Task: estimate the r2SCAN result for YMg4Ag (P-62m).
Answer: Y 4d contribution to N(EF) in states per eV per Y atom 1.82 and Ag 4d contribution to N(EF) in states per eV per Ag atom 0.043

Q: What does r2SCAN give for Ni8In2P (P4/mmm)?
A: The saturation magnetization is 0.035 T and the spin polarization ratio at the Fermi level is -53 %.

Task: estimate the r2SCAN+rVV10 result for C₁₄H₃₀O₂₂S₂Zn (P1̄, #2).
Answer: V/N 9.0 Å³/atom

Task: estimate the r2SCAN shifted to the HSE06 gap result for BaSrCe2O6 (P21/m).
Answer: refractive index n (λ → ∞) 2.04, ε∞ 4.18, 589 nm refractive index 2.10, Δn(λ → ∞) 0.021, refractive-index anisotropy at 589 nm 0.022 and Abbe number 25